{"compound": "monoclinic La₂LiAsO₆", "space_group": "C2/m", "method": "r2SCAN", "electrons per atom (filled shells, La 5d)": 1.1, "band centre from the valence band top (filled shells, La 5d) [eV]": -2.41, "electrons per atom (filled shells, La 4f)": 0.2, "band centre from the valence band top (filled shells, La 4f) [eV]": -1.53, "electrons per atom (filled shells, As 4s)": 0.6, "band centre from the valence band top (filled shells, As 4s) [eV]": -8.55}
{"compound": "monoclinic RhMg", "space_group": "C2/m", "method": "r2SCAN", "interband ε2 (0.5 eV)": 30, "interband ε2 (0.75 eV)": 27, "interband ε2 (1 eV)": 30, "interband ε2 (1.25 eV)": 34, "interband ε2 (1.5 eV)": 32, "interband ε2 (2 eV)": 27}
{"compound": "hexagonal Rh₃Co₃W₂", "space_group": "P6̄m2", "method": "r2SCAN", "elastic constant (C11) [GPa]": 474, "elastic constant (C12) [GPa]": 192, "elastic constant (C13) [GPa]": 149, "elastic constant (C33) [GPa]": 462, "elastic constant (C44) [GPa]": 112}
{"compound": "cubic Os₄UP₁₂", "space_group": "Im3̄", "method": "r2SCAN", "sizes of spin moments (with spin-orbit coupling, U) [μB]": 1.95, "net spin moment (with spin-orbit coupling) [μB per formula unit]": 1.93}
{"compound": "Ca4RuIr2", "space_group": "C2/m", "method": "r2SCAN", "energy of formation [eV per atom]": -0.32}
{"compound": "MgNi4As2", "space_group": "P42/mnm", "method": "r2SCAN", "bulk modulus [GPa]": 150}
{"compound": "Co3OF5", "space_group": "P-1", "method": "r2SCAN+U", "elastic constant (C45) [GPa]": 10.9, "elastic constant (C46) [GPa]": 4.7, "elastic constant (C56) [GPa]": 16.7}
{"compound": "BaMg3Ag", "space_group": "P63/mmc", "method": "r2SCAN", "quadrupole coupling size (Mg) [MHz]": 5.99, "highest NQR line (Mg) [MHz]": 1.66}
{"compound": "chalcopyrite lithium selenoindate", "space_group": "I4̄2d", "method": "r2SCAN+rVV10", "mean Bader basin volume (Li) [Å³]": 3.7, "mean Bader basin volume (In) [Å³]": 21.0, "mean Bader basin volume (Se) [Å³]": 39.3}
{"compound": "orthorhombic Ir₂FeBa₄O₁₀", "space_group": "Cmc2₁", "method": "HSE06", "calculated least direct gap [eV]": 0.58}
{"compound": "orthorhombic Ru₂VP", "space_group": "Cmcm", "method": "r2SCAN", "resistivity times mean free path along worst axis [×10⁻¹⁶ Ω m²]": 40.9}
{"compound": "tetragonal Pd₈Ti", "space_group": "I4/mmm", "method": "r2SCAN", "absorption of a small sphere in water (400 to 700 nm) [μm²/μm³]": 10, "absorption of a small sphere in water (700 to 1350 nm) [μm²/μm³]": 3.6}